Simulation summary

According to r2SCAN meta-GGA, Ag<sub>4</sub>Ge<sub>2</sub>MnS<sub>7</sub> [#9] has a vibrational free energy (50 K) of 33 meV/atom, a vibrational free energy (100 K) of 27 meV/atom, a vibrational free energy (200 K) of 4 meV/atom, a vibrational free energy (298 K) of -29 meV/atom, a vibrational free energy (600 K) of -172 meV/atom and a vibrational free energy (1000 K) of -420 meV/atom.
At the r2SCAN meta-GGA level, AsLa<sub>2</sub>O<sub>2</sub>PPd<sub>2</sub> [#99] shows a vibrational free energy (50 K) of 36 meV/atom, a vibrational free energy (100 K) of 32 meV/atom, a vibrational free energy (200 K) of 13 meV/atom, a vibrational free energy (298 K) of -16 meV/atom, a vibrational free energy (600 K) of -146 meV/atom and a vibrational free energy (1000 K) of -377 meV/atom.
At the r2SCAN+rVV10 level, 6H-cadmium(II) iodide [#164] shows a vibrational free energy (50 K) of 12 meV/atom, a vibrational free energy (100 K) of 2 meV/atom, a vibrational free energy (200 K) of -34 meV/atom, a vibrational free energy (298 K) of -83 meV/atom, a vibrational free energy (600 K) of -276 meV/atom and a vibrational free energy (1000 K) of -592 meV/atom.
At the r2SCAN meta-GGA level, B<sub>2</sub>CaO<sub>6</sub>Sc [#148] shows a vibrational free energy (50 K) of 87 meV/atom, a vibrational free energy (100 K) of 86 meV/atom, a vibrational free energy (200 K) of 78 meV/atom, a vibrational free energy (298 K) of 63 meV/atom, a vibrational free energy (600 K) of -15 meV/atom and a vibrational free energy (1000 K) of -170 meV/atom.
According to r2SCAN meta-GGA, O<sub>12</sub>ScY<sub>7</sub> [#15] has a vibrational free energy (50 K) of 61 meV/atom, a vibrational free energy (100 K) of 59 meV/atom, a vibrational free energy (200 K) of 51 meV/atom, a vibrational free energy (298 K) of 35 meV/atom, a vibrational free energy (600 K) of -52 meV/atom and a vibrational free energy (1000 K) of -223 meV/atom.
According to r2SCAN+U, orthorhombic lanthanum orthoferrite has a vibrational free energy (50 K) of 57 meV/atom, a vibrational free energy (100 K) of 55 meV/atom, a vibrational free energy (200 K) of 44 meV/atom, a vibrational free energy (298 K) of 26 meV/atom, a vibrational free energy (600 K) of -69 meV/atom and a vibrational free energy (1000 K) of -252 meV/atom.
At the r2SCAN+rVV10 level, Ag<sub>2</sub>GaInTe<sub>4</sub> [#121] shows a vibrational free energy (50 K) of 18 meV/atom, a vibrational free energy (100 K) of 10 meV/atom, a vibrational free energy (200 K) of -21 meV/atom, a vibrational free energy (298 K) of -63 meV/atom, a vibrational free energy (600 K) of -238 meV/atom and a vibrational free energy (1000 K) of -529 meV/atom.
According to r2SCAN meta-GGA, Cu<sub>2</sub>KNbS<sub>4</sub> [#40] has a vibrational free energy (50 K) of 36 meV/atom, a vibrational free energy (100 K) of 31 meV/atom, a vibrational free energy (200 K) of 11 meV/atom, a vibrational free energy (298 K) of -19 meV/atom, a vibrational free energy (600 K) of -153 meV/atom and a vibrational free energy (1000 K) of -390 meV/atom.
At the r2SCAN+rVV10 level, Cl<sub>5</sub>KSn<sub>2</sub> [#140] shows a vibrational free energy (50 K) of 21 meV/atom, a vibrational free energy (100 K) of 14 meV/atom, a vibrational free energy (200 K) of -14 meV/atom, a vibrational free energy (298 K) of -54 meV/atom, a vibrational free energy (600 K) of -218 meV/atom and a vibrational free energy (1000 K) of -497 meV/atom.
At the r2SCAN+rVV10 level, C10H20CaN2O8S2 [P-1] shows a vibrational free energy (50 K) of 211 meV/atom, a vibrational free energy (100 K) of 210 meV/atom, a vibrational free energy (200 K) of 204 meV/atom, a vibrational free energy (298 K) of 195 meV/atom, a vibrational free energy (600 K) of 147 meV/atom and a vibrational free energy (1000 K) of 46 meV/atom.
At the r2SCAN meta-GGA level, La2Zn2SbAsO2 [P4mm] shows a vibrational free energy (50 K) of 33 meV/atom, a vibrational free energy (100 K) of 29 meV/atom, a vibrational free energy (200 K) of 9 meV/atom, a vibrational free energy (298 K) of -22 meV/atom, a vibrational free energy (600 K) of -157 meV/atom and a vibrational free energy (1000 K) of -396 meV/atom.
According to r2SCAN+rVV10, Tl<sub>2</sub>Te<sub>3</sub> (dithallium tritelluride) [#15] has a vibrational free energy (50 K) of 8 meV/atom, a vibrational free energy (100 K) of -6 meV/atom, a vibrational free energy (200 K) of -49 meV/atom, a vibrational free energy (298 K) of -105 meV/atom, a vibrational free energy (600 K) of -320 meV/atom and a vibrational free energy (1000 K) of -666 meV/atom.
At the r2SCAN meta-GGA level, BiCrFO<sub>4</sub> [#12] shows a vibrational free energy (50 K) of 63 meV/atom, a vibrational free energy (100 K) of 60 meV/atom, a vibrational free energy (200 K) of 45 meV/atom, a vibrational free energy (298 K) of 22 meV/atom, a vibrational free energy (600 K) of -85 meV/atom and a vibrational free energy (1000 K) of -282 meV/atom.
According to r2SCAN meta-GGA, Rh<sub>3</sub>Te<sub>2</sub> [#63] has a vibrational free energy (50 K) of 24 meV/atom, a vibrational free energy (100 K) of 19 meV/atom, a vibrational free energy (200 K) of -4 meV/atom, a vibrational free energy (298 K) of -39 meV/atom, a vibrational free energy (600 K) of -189 meV/atom and a vibrational free energy (1000 K) of -447 meV/atom.
According to r2SCAN meta-GGA, BaCu<sub>2</sub>Se<sub>2</sub> [#139] has a vibrational free energy (50 K) of 18 meV/atom, a vibrational free energy (100 K) of 10 meV/atom, a vibrational free energy (200 K) of -20 meV/atom, a vibrational free energy (298 K) of -61 meV/atom, a vibrational free energy (600 K) of -234 meV/atom and a vibrational free energy (1000 K) of -522 meV/atom.
According to r2SCAN meta-GGA, AlB2-type MgB2 [P6/mmm] has a vibrational free energy (50 K) of 90 meV/atom, a vibrational free energy (100 K) of 90 meV/atom, a vibrational free energy (200 K) of 87 meV/atom, a vibrational free energy (298 K) of 78 meV/atom, a vibrational free energy (600 K) of 19 meV/atom and a vibrational free energy (1000 K) of -110 meV/atom.
At the r2SCAN meta-GGA level, spinel magnesium scandium selenide shows a vibrational free energy (50 K) of 31 meV/atom, a vibrational free energy (100 K) of 27 meV/atom, a vibrational free energy (200 K) of 8 meV/atom, a vibrational free energy (298 K) of -22 meV/atom, a vibrational free energy (600 K) of -156 meV/atom and a vibrational free energy (1000 K) of -393 meV/atom.
At the r2SCAN+U level, F<sub>6</sub>MgMo [#148] shows a vibrational free energy (50 K) of 54 meV/atom, a vibrational free energy (100 K) of 52 meV/atom, a vibrational free energy (200 K) of 40 meV/atom, a vibrational free energy (298 K) of 20 meV/atom, a vibrational free energy (600 K) of -80 meV/atom and a vibrational free energy (1000 K) of -270 meV/atom.
According to r2SCAN meta-GGA, FeS<sub>2</sub>Tl [#12] has a vibrational free energy (50 K) of 29 meV/atom, a vibrational free energy (100 K) of 22 meV/atom, a vibrational free energy (200 K) of -5 meV/atom, a vibrational free energy (298 K) of -43 meV/atom, a vibrational free energy (600 K) of -200 meV/atom and a vibrational free energy (1000 K) of -466 meV/atom.
According to r2SCAN meta-GGA, Ba<sub>3</sub>CrN<sub>3</sub> [#176] has a vibrational free energy (50 K) of 48 meV/atom, a vibrational free energy (100 K) of 44 meV/atom, a vibrational free energy (200 K) of 26 meV/atom, a vibrational free energy (298 K) of -2 meV/atom, a vibrational free energy (600 K) of -126 meV/atom and a vibrational free energy (1000 K) of -347 meV/atom.
According to r2SCAN+rVV10, AsBaCuS<sub>4</sub> [#82] has a vibrational free energy (50 K) of 34 meV/atom, a vibrational free energy (100 K) of 29 meV/atom, a vibrational free energy (200 K) of 8 meV/atom, a vibrational free energy (298 K) of -23 meV/atom, a vibrational free energy (600 K) of -161 meV/atom and a vibrational free energy (1000 K) of -402 meV/atom.
At the r2SCAN+rVV10 level, MgAl2Te3Se [P1] shows a vibrational free energy (50 K) of 32 meV/atom, a vibrational free energy (100 K) of 27 meV/atom, a vibrational free energy (200 K) of 5 meV/atom, a vibrational free energy (298 K) of -27 meV/atom, a vibrational free energy (600 K) of -168 meV/atom and a vibrational free energy (1000 K) of -413 meV/atom.
According to r2SCAN meta-GGA, BaCu8P4 [I4/m] has a vibrational free energy (50 K) of 32 meV/atom, a vibrational free energy (100 K) of 27 meV/atom, a vibrational free energy (200 K) of 7 meV/atom, a vibrational free energy (298 K) of -23 meV/atom, a vibrational free energy (600 K) of -160 meV/atom and a vibrational free energy (1000 K) of -400 meV/atom.
At the r2SCAN meta-GGA level, Ta<sub>2</sub>O<sub>5</sub> (tantala) [#12] shows a vibrational free energy (50 K) of 68 meV/atom, a vibrational free energy (100 K) of 67 meV/atom, a vibrational free energy (200 K) of 57 meV/atom, a vibrational free energy (298 K) of 40 meV/atom, a vibrational free energy (600 K) of -49 meV/atom and a vibrational free energy (1000 K) of -221 meV/atom.